PdCuSn in Pnma
functional: r2SCAN
remark: the crystal is unstable
reaction exothermicity with solid sulfur: 1.09 eV/atom